Calculated properties

Mo3NbTa in R3m by r2SCAN -> product of resistivity and electron mean free path along the c direction 11.61 10⁻¹⁶ Ω m²
Zn4TaPN6 in Cm by PBEsol -> K_0 169 GPa
ZnPt5 in C2/m by PBEsol -> minimum optical phonon frequency ω_min at the Γ point (imaginary modes negative) 63.41 cm^-1
CuPt-ordered InSb0.5As0.5 in R3m by r2SCAN (remark: metallic, and in good metals electrons carry most of the heat; the lattice part leaves out scattering by electrons, so may be too high) -> minimum optical phonon frequency ω_min at the Γ point (imaginary modes negative) 37.98 cm^-1, isotropic average of the lattice thermal conductivity tensor at room temperature 12.50 W/(m K), in-plane (⊥ c) lattice thermal conductivity at room temperature 12.55 W/(m K), lattice thermal conductivity in the c direction at room temperature 12.40 W/(m K), κ_l,avg (300 K, no isotope scattering) 12.55 W/(m K)
Zn4Co2Mn in R-3m by HSE06 (remark: doubtful) -> formation energy per atom -0.15 eV atom⁻¹
PbCu2Y in Fm-3m by LDA (remark: without LO-TO splitting) -> highest-frequency Γ mode without LO–TO splitting 173 cm^-1
GaCd2CuSe4 in I-4 by r2SCAN -> atomic volume 25.1 A^3/atom
Mg3BeTe4 in P-43m by r2SCAN -> highest Γ-point phonon frequency of the simulation cell 391.3 cm^-1
Mg3CaSe4 in Cm by MACE-MPA-0 (machine-learned potential) -> K_0 42 GPa
ordered SrSe0.5Te0.5 in R-3m by r2SCAN -> atomic volume 34.2 A^3/atom
ZnCs2I3Cl in Immm by r2SCAN+D4 (remark: without LO-TO splitting) -> highest-frequency Γ mode without LO–TO splitting 124 cm^-1
Ga4NAs2P in P3m1 by GFN1-xTB (tight binding) (remark: without LO-TO splitting) -> highest-frequency Γ mode without LO–TO splitting 448 cm^-1
ordered Cd0.2Mg0.8S0.4Se0.6 in R3m by DSH -> calculated direct band gap 3.976 eV
TiIr in P4/mmm by PBEsol -> Debye characteristic temperature from elastic data 351.5 K
Na2MgHgF6 in R3, +1% uniaxial strain along [1-100] by PBEsol -> E_strain 0.236 meV/atom, uniaxial stress (tension positive) 0.566 GPa
HgZn7S6Te2 in P3m1 by WC -> calculated direct band gap 0.232 eV
ZrNa2As2 in P-3m1 by PET-OMat-S (machine-learned potential) -> K_0 31 GPa
CdCa3F8 in Pm-3m by PET-OMAD-S (machine-learned potential) -> aggregate shear-wave velocity V_S 3.069 km s⁻¹, Debye characteristic temperature from elastic data 432.8 K
PtZrSe3Te in P3m1 by vdW-DF -> atomic volume 27.7 A^3/atom
Co5Ge in Amm2 by MACE-MPA-0 (machine-learned potential) -> atomic volume 11.2 A^3/atom
Sc3LaN4 in P-6m2 by r2SCAN -> ρ_calc 4.347 g/cm3, average nearest-neighbor distance ⟨d_NN⟩ 2.190 Å, cell length a 3.905 Å, c lattice constant 9.541 Å, mean distance between the lanthanum site and the 5 closest atoms 2.395 Å
CdZn2BeSeTe3 in Pm, at 8 gigapascals by HSE06 -> atomic volume 24.1 A^3/atom
ordered Cd0.75Hg0.25SbAs0.5P0.5 in Cm by AM05 -> density of states N(E) averaged over approximately E_F ± 0.4 eV 0.377 states/eV per atom
KCd4Sb3 in P4/mmm by MACE-MPA-0 (machine-learned potential) -> formation energy per atom -0.17 eV atom⁻¹
η-Sn4Au in Ccce by PBEsol+D3(BJ) -> density of states N(E) averaged over approximately E_F ± 0.4 eV 0.445 states/eV per atom
GaCdPSe in R3m by GAM -> atomic volume 25.5 A^3/atom
ScLaGe2 in Amm2 by AM05 -> formation energy per atom -0.78 eV atom⁻¹
In3Ga2AsSb4 in R3m, -1.5% uniaxial strain along [0001] by HSE06 -> calculated direct band gap 0.204 eV, E_strain 2.027 meV/atom, uniaxial stress (tension positive) -1.391 GPa
ordered Sn0.1Ge0.1Si0.8 in R3m by HSE12 -> calculated E_g 0.68 eV
TiAg2Al in Fm-3m by HSE06 -> minimum optical phonon frequency ω_min at the Γ point (imaginary modes negative) 114.8 cm^-1
face-centered cubic Pt, under uniaxial strain of +2% in the [111] direction by r2SCAN -> e-ph resistivity at room temperature (I ∥ ab) 9.964 μΩ-cm, 300 K lattice-scattering resistivity along c 11.74 μΩ-cm, dimensionless electron–phonon coupling λ_el-ph 0.716, mean free path of electrons at room temperature 4.991 nm [measured: unstrained Pt (Fm-3m): resistivity = 10.6 μΩ cm (bulk), electron–phonon coupling constant = 0.6 (empirical, from tunnelling, Tc and specific heat); unstrained Pt (fcc, Fm-3m): resistivity = 9.8 μΩ cm (273 K)]
hexagonal GeSb4Te7, uniaxial [11-20] strain of +1.5%, laterally clamped by rVV10 -> E_strain 1.714 meV/atom, uniaxial stress (tension positive) 1.088 GPa